Simulation summary

rev-vdW-DF2 run on the reaction cyclo[CH(O)CHCH2CHCHCH]* → cyclo[CH(O)CHCHCHCHCH]* + H* on Ir(111) (remark: not checked against measurements) finished: reaction energy relative to isolated adsorbed species, without coadsorbate interactions = -0.29 eV
r2SCAN+rVV10//rev-vdW-DF2 run on splitting of adsorbed (CH₃)₃CN into adsorbed CH₃C(CH₂)(CH₃)N and one hydrogen adatom on the silicon-terminated (101̄1) plane of hexagonal MoSi₂ (remark: not checked against measurements) finished: reaction energy relative to isolated adsorbed species, without coadsorbate interactions = 0.11 eV